First-principles data

Formula	Space group	Theory	Magnetic moment per atom [μB/atom]
Fr2CuF5	#123	DFT-HSE06	0.25